Calculated properties

optB88-vdW//rev-vdW-DF2 predicts that adsorbed MoO(OH)Cl2 on Si-terminated Mo5Si3(110) (remark: the same calculation in rev-vdW-DF2 missed its lab check; a bond is so stretched that an adsorbate may be little more than its pieces; some starts fell apart, so it may be short-lived) has a formation energy (against Mo(s), HCl(g), H2O(g) and H2(g)) of -4.10 eV.